We ran ωB97X-D3(BJ) on the transition state of the gas-phase abstraction Cu(P(CH3)3)(acac) + O → Cu(P(CH2)(CH3)2)(acac) + OH (triplet path; acac: acetylacetonate) and found that its net spin population on the first reactant's atoms is 1.30. We ran ωB97X-D3(BJ) on the reactant complex of the gas-phase abstraction Co(acac)2 + OH → Co(CH3C(O)CHC(CH2)O)(acac) + H2O (quintet; acac: acetylacetonate) and found that its net spin population on the first reactant's atoms is 3.60. When the pre-reactive complex of the abstraction RuH2(PF3)4 + Cl → RuH(PF3)4 + HCl in the gas phase (doublet spin state) is calculated with ωB97X-D3(BJ), the net spin population on the first reactant's atoms is 0.63.